Computed values

We ran r2SCAN on Ru2PdAl3 (space group Cmmm) and found that its resistivity at 300 K is 4 μΩ cm.

When tetragonal Ti4WZn3 (space group P4/mmm) is calculated with PBEsol, the resistivity at 300 K is 37 μΩ cm.